1. Ti at the Σ5 (310)[001] symmetric tilt grain boundary in fcc Rh, one solute atom per 0.91 nm²: r²SCAN (remark: this method missed its lab check) segregation energy from a substitutional site in bulk Rh (negative if bound) (most stable site) -0.18 eV